First-principles data

Compound; Symmetry; Case; Functional; Remark; Result
I2 Nd2 Si1; R3̄m, #166; (0001) slab; r2SCAN+rVV10; 4f levels left out; ionization potential 5.0 eV
barium bismuth antimonide BaBiSb; P2₁/m, #11; -; r2SCAN+rVV10; -; compression modulus 32 GPa
B1 C1 Na1; P6₃/mmc, #194; (0001) slab; r2SCAN+rVV10; -; surface formation energy 1.0 J/m2
Ba-Pd-Ag compound BaPd₃Ag₂; P6/mmm, #191; -; DFT (r2SCAN); -; "ρ 9.10 g/cc; signed distance to the hull of all other phases (positive above) 4 meV/atom; cohesive energy per atom 3.72 eV atom⁻¹; D(EF) 0.33 per eV per atom"